First-principles data

Within GGA-PBE, a neutral O vacancy (site 8 of 8) in Sn3GeO8 (space group Pmm2) (24-atom cell) is found to have a mean radial shift ⟨Δr⟩ of the defect's first neighbours (negative if inward) of -0.169 Å and a maximum host-atom displacement of 0.633 Å.

A neutral N vacancy in WC-type NbN (space group P-6m2) (36-atom cell) was studied in LDA, where its mean radial shift ⟨Δr⟩ of the defect's first neighbours (negative if inward) equals 0.010 Å and its maximum host-atom displacement equals 0.016 Å.

Within GGA-PBE, neutral antisite Ti on the Nb sublattice in NbTiSi4 (space group Amm2) (30-atom cell) is found to have a mean radial shift ⟨Δr⟩ of the defect's first neighbours (negative if inward) of -0.028 Å and a maximum host-atom displacement of 0.038 Å.

A neutral Al vacancy (site 5 of 5) in Al5GaPAs5 (space group P3m1) (36-atom cell) was studied in GGA-PBE, where its mean radial shift ⟨Δr⟩ of the defect's first neighbours (negative if inward) equals 0.135 Å and its maximum host-atom displacement equals 1.597 Å.

A neutral Al vacancy in AlScO3 (space group R3c) (40-atom cell) was studied in GGA-PBE, where its mean radial shift ⟨Δr⟩ of the defect's first neighbours (negative if inward) equals 0.193 Å and its maximum host-atom displacement equals 0.316 Å.

A neutral As vacancy in CuAu-ordered Ga2AsSb (space group P-4m2) (under +2.4% of biaxial strain in the (001) plane, 32-atom cell) was studied in GGA-PBEsol, where its mean radial shift ⟨Δr⟩ of the defect's first neighbours (negative if inward) equals -0.372 Å and its maximum host-atom displacement equals 0.596 Å.

A neutral Be vacancy (10-fold site) in Be12Ti (space group C2/m) (26-atom cell) was studied in GGA-PBEsol, where its mean radial shift ⟨Δr⟩ of the defect's first neighbours (negative if inward) equals -0.021 Å and its maximum host-atom displacement equals 0.083 Å.

Within GGA-PBE, neutral antisite Fe on the Se sublattice in marcasite-type FeSe2 (24-atom cell) (remark: doubtful) is found to have a mean radial shift ⟨Δr⟩ of the defect's first neighbours (negative if inward) of -0.055 Å and a maximum host-atom displacement of 0.101 Å.